With PBE, we obtain for ordered In0.5Al0.5GaO3 in No. 146 (remark: doubtful: it includes the strain energy of another functional's geometry) an energy of mixing from InGa3O6 and InAl3O6 in the R3 structure of 3.393 meV/atom.